Computed values

[r²SCAN+rVV10] C10H18MnN2O8 in P21/c: highest phonon frequency = 3310 cm-1, mean phonon frequency = 1121 cm-1, Debye temperature of the mean phonon frequency = 2150 K, widest phonon gap = 1207 cm-1, zero point energy = 208.4 meV/atom, isochoric specific heat at 298 K = 1.15 J/(g K)
[DFT (r2SCAN)] Mg2CaTeO6 in R3: highest phonon frequency = 747 cm-1, highest longitudinal phonon frequency at gamma = 747 cm-1, mean phonon frequency = 388 cm-1, Debye temperature of the mean phonon frequency = 745 K, widest phonon gap = 54 cm-1, zero point energy = 72.2 meV/atom
[DFT (r2SCAN)] Mg3Ba2F10 in C2/m: highest phonon frequency = 571 cm-1, highest longitudinal phonon frequency at gamma = 571 cm-1, mean phonon frequency = 270 cm-1, Debye temperature of the mean phonon frequency = 518 K, widest phonon gap = 0 cm-1, zero point energy = 50.3 meV/atom
[DFT (r2SCAN)] RhCr3N in Pm-3m: highest phonon frequency = 695 cm-1, mean phonon frequency = 278 cm-1, Debye temperature of the mean phonon frequency = 533 K, widest phonon gap = 167 cm-1, zero point energy = 51.7 meV/atom, isochoric specific heat at 298 K = 0.382 J/(g K)
[r²SCAN+rVV10] Rb2Se3 in Cmc21: highest phonon frequency = 252 cm-1, highest longitudinal phonon frequency at gamma = 252 cm-1, mean phonon frequency = 101 cm-1, Debye temperature of the mean phonon frequency = 193 K, widest phonon gap = 94 cm-1, zero point energy = 18.7 meV/atom
[r²SCAN+rVV10] SnN2S2 in C2/m: highest phonon frequency = 2404 cm-1, mean phonon frequency = 313 cm-1, Debye temperature of the mean phonon frequency = 601 K, widest phonon gap = 2037 cm-1, zero point energy = 58.2 meV/atom, isochoric specific heat at 298 K = 0.516 J/(g K)
[r²SCAN+U] MoBaSbO6 in P312: highest phonon frequency = 702 cm-1, mean phonon frequency = 354 cm-1, Debye temperature of the mean phonon frequency = 680 K, widest phonon gap = 46 cm-1, zero point energy = 65.9 meV/atom, isochoric specific heat at 298 K = 0.378 J/(g K)
[DFT (r2SCAN)] BiSr3NaO6 in R-3c: highest phonon frequency = 601 cm-1, mean phonon frequency = 264 cm-1, Debye temperature of the mean phonon frequency = 506 K, widest phonon gap = 56 cm-1, zero point energy = 49.1 meV/atom, isochoric specific heat at 298 K = 0.396 J/(g K)
[DFT (r2SCAN)] Gd2OSe2 in Pnma: highest phonon frequency = 482 cm-1, highest longitudinal phonon frequency at gamma = 482 cm-1, mean phonon frequency = 178 cm-1, Debye temperature of the mean phonon frequency = 341 K, widest phonon gap = 104 cm-1, zero point energy = 33.1 meV/atom
[r²SCAN+rVV10] Ba2AuAs in Fm-3m: highest phonon frequency = 149 cm-1, highest longitudinal phonon frequency at gamma = 149 cm-1, mean phonon frequency = 77 cm-1, Debye temperature of the mean phonon frequency = 147 K, widest phonon gap = 0 cm-1, zero point energy = 14.3 meV/atom
[r²SCAN+U] VUO5 in Pbcm: highest phonon frequency = 1076 cm-1, highest longitudinal phonon frequency at gamma = 1046 cm-1, mean phonon frequency = 356 cm-1, Debye temperature of the mean phonon frequency = 683 K, widest phonon gap = 186 cm-1, zero point energy = 66.2 meV/atom
[DFT (r2SCAN)] CuNd2KS4 in Cmcm: highest phonon frequency = 327 cm-1, highest longitudinal phonon frequency at gamma = 326 cm-1, mean phonon frequency = 167 cm-1, Debye temperature of the mean phonon frequency = 320 K, widest phonon gap = 27 cm-1, zero point energy = 31.0 meV/atom
[DFT (r2SCAN)] MgCaGe in Pnma (remark: may be too low, without LO-TO splitting): highest phonon frequency = 289 cm-1
[r²SCAN+U] double perovskite MnNiTb2O6: highest phonon frequency = 673 cm-1, highest longitudinal phonon frequency at gamma = 667 cm-1, mean phonon frequency = 350 cm-1, Debye temperature of the mean phonon frequency = 671 K, widest phonon gap = 9 cm-1, zero point energy = 65.1 meV/atom
[DFT (r2SCAN)] Ti2Mn2CoS8 in C2/m: highest phonon frequency = 368 cm-1, mean phonon frequency = 217 cm-1, Debye temperature of the mean phonon frequency = 416 K, widest phonon gap = 0 cm-1, zero point energy = 40.3 meV/atom, isochoric specific heat at 298 K = 0.563 J/(g K)
[DFT (r2SCAN)] NiNbP in Pnma (remark: may be too low, without LO-TO splitting): highest phonon frequency = 409 cm-1
[DFT (r2SCAN)] alpha-Na2S2 in P-62m: highest phonon frequency = 482 cm-1, mean phonon frequency = 177 cm-1, Debye temperature of the mean phonon frequency = 339 K, widest phonon gap = 186 cm-1, zero point energy = 32.8 meV/atom, isochoric specific heat at 298 K = 0.842 J/(g K)
[DFT (r2SCAN)] Fe13Ge3 in Pm-3m: highest phonon frequency = 302 cm-1, mean phonon frequency = 200 cm-1, Debye temperature of the mean phonon frequency = 385 K, widest phonon gap = 0 cm-1, zero point energy = 37.3 meV/atom, isochoric specific heat at 298 K = 0.388 J/(g K)
[DFT (r2SCAN)] TiMgF6 in R-3: highest phonon frequency = 734 cm-1, highest longitudinal phonon frequency at gamma = 734 cm-1, mean phonon frequency = 317 cm-1, Debye temperature of the mean phonon frequency = 608 K, widest phonon gap = 62 cm-1, zero point energy = 58.9 meV/atom
[r²SCAN+rVV10] SbOSe in C2: highest phonon frequency = 665 cm-1, highest longitudinal phonon frequency at gamma = 665 cm-1
[r²SCAN+rVV10] In2SeS2 in I41md: highest phonon frequency = 354 cm-1, mean phonon frequency = 175 cm-1, Debye temperature of the mean phonon frequency = 335 K, widest phonon gap = 44 cm-1, zero point energy = 32.5 meV/atom, isochoric specific heat at 298 K = 0.309 J/(g K)
[r²SCAN+U] CoCu2SiO5 in C2/m: highest phonon frequency = 1011 cm-1, highest longitudinal phonon frequency at gamma = 989 cm-1, mean phonon frequency = 397 cm-1, Debye temperature of the mean phonon frequency = 762 K, widest phonon gap = 213 cm-1, zero point energy = 73.9 meV/atom
[DFT (r2SCAN)] CsTh2P3O12 in C2/c: highest phonon frequency = 1181 cm-1, highest longitudinal phonon frequency at gamma = 1181 cm-1
[DFT (r2SCAN)] GaCa2GeN in P21/m (remark: may be too low, without LO-TO splitting): highest phonon frequency = 679 cm-1